In2GaSb3 in C2/m, tin dopant on a gallium site, on 1 of 4 sublattice sites by HSE06 (remark: doubtful) -> energy of substitution 0.03 eV
Sr8RhAu2 in C2/m, silver dopant on a gold site, on 1 of 6 sublattice sites by PBEsol -> energy of substitution 1.09 eV
atokite (Pd3Sn), zirconium dopant on a palladium site, on 1 of 24 sublattice sites by r2SCAN (remark: doubtful) -> energy of substitution -0.46 eV
Y2Pd2In in P4/mbm, Li substituting for Pd, 1 in 12 by PBEsol -> energy of substitution 1.61 eV
AgBO2 in C2/m, zinc dopant on a boron site, on 1 of 8 sublattice sites by r2SCAN -> energy of substitution 4.85 eV
Ba2V3O9 in P21, Ge substituting for O (site 7 of 9), 1 in 18 by r²SCAN+rVV10 (remark: doubtful) -> energy of substitution 6.33 eV
HfZrTi2N4 in P4/mmm, molybdenum dopant on a titanium site, on 1 of 8 sublattice sites by SCAN+rVV10 (remark: doubtful: it includes the strain energy of another functional's geometry) -> energy of substitution 3.19 eV
alpha-SrCN2, lead dopant on a strontium site, on 1 of 8 sublattice sites by r²SCAN+rVV10+SOC (remark: doubtful: it includes the strain energy of another functional's geometry) -> energy of substitution 4.58 eV
SrYIr4 in F-43m, lanthanum dopant on a strontium site, on 1 of 4 sublattice sites by SevenNet-l3i5 (machine-learned potential) -> energy of substitution -1.40 eV
Fe7Ni in P4/mmm, copper dopant on a nickel site, on 1 of 4 sublattice sites by r2SCAN (remark: doubtful: it includes the strain energy of another functional's geometry) -> energy of substitution 0.11 eV
Ge2Bi2Te5 in R3m, antimony dopant on a germanium site (site 2 of 2), on 1 of 8 sublattice sites by optB86b-vdW (remark: doubtful: it includes the strain energy of another functional's geometry) -> energy of substitution 0.39 eV
Y2LuScO6 in P-6m2, sulfur dopant on an oxygen site (next to 3 Lu), on 1 of 18 sublattice sites by MACE-MPA-0 (machine-learned potential) -> energy of substitution 4.50 eV
Ba5SbP2 in Fmmm, tellurium dopant on a phosphorus site, on 1 of 8 sublattice sites by r2SCAN -> energy of substitution -0.45 eV
δ-Al3Ni2 in P-3m1, Li substituting for Al (6-fold site), 1 in 18 by TM (remark: doubtful: it includes the strain energy of another functional's geometry) -> energy of substitution 1.59 eV
HgZn5Se3Te3 in P3m1, phosphorus dopant on a selenium site (site 2 of 3), on 1 of 12 sublattice sites by PBEsol -> energy of substitution 1.63 eV
Ti2Ag in I4/mmm, iron dopant on a titanium site, on 1 of 18 sublattice sites by PBEsol -> energy of substitution 0.87 eV
Ca2Cu4Si3P in P4mm, arsenic dopant on a phosphorus site, on 1 of 4 sublattice sites by r2SCAN -> energy of substitution 0.26 eV
NaY2AgSe4 in P2/m, Mg substituting for Ag, 1 in 4 by r2SCAN -> energy of substitution -1.04 eV
Ag3Cu4 in I4/mmm, nickel dopant on a silver site (12-fold site), on 1 of 15 sublattice sites by HSE06 -> energy of substitution 0.88 eV
TiMoMn4 in F-43m, scandium dopant on a titanium site, on 1 of 4 sublattice sites by r2SCAN -> energy of substitution 0.71 eV
Ba2GeP2 in P21/c, aluminum dopant on a germanium site, on 1 of 8 sublattice sites by HSE06 -> energy of substitution -0.15 eV
Hf3Zr3Co4Si6 in Amm2, gold dopant on a cobalt site (site 2 of 2), on 1 of 12 sublattice sites by MACE-MPA-0 (machine-learned potential) -> energy of substitution 1.16 eV
Mg2TiIn3S8 in R-3m, bismuth dopant on a magnesium site, on 1 of 4 sublattice sites by PBEsol -> energy of substitution 3.15 eV
Ga6P2As3Sb in Pmm2, indium dopant on a gallium site (site 1 of 4), on 1 of 12 sublattice sites by WC (remark: doubtful: it includes the strain energy of another functional's geometry) -> energy of substitution 0.40 eV